Crystal & Space group & Functional & Result \\
\hline
Th$_7$Fe$_3$ & P6$_3$mc, no. 186 & r2SCAN & bulk modulus 60 GPa \\
Ba2NbO(PO4)2F & P21 & r2SCAN & mean electron effective mass 3.00 electron masses \\